Simulation summary

Task: estimate the ωB97M-V//r2SCAN+rVV10 with a CCSD(T) cluster correction result for the etch step (*O)2SiF2 + HF(g) + NH3(g) → (*O)SiF3 + *OH + NH3(g) (HF breaking the Si-O back bond, with NH3 as the proton's relay; once the site has reacted with 1 HF) on OH-terminated a-SiO2, 4.1 OH/nm² (initial first coordination shell of one Si: F at 1.57, 1.57 Å and O at 1.61, 1.61 Å, in-plane cell area 1.45 nm²) (remark: r2SCAN+rVV10 missed its lab check on barriers; one patch of a glass that a learned potential made; one site of one small amorphous model; the surface is metastable, as it has a lower form).
Answer: activation barrier (from the adsorbed state) 0.58 eV, transition-state energy (relative to the separated reactants) -0.78 eV and reverse barrier (from an intermediate) 0.34 eV